{"formula": "KAs4O6Cl", "sg": "P6/mmm", "xc": "HSE06@PBE", "calculated energy band gap [eV]": 4.67}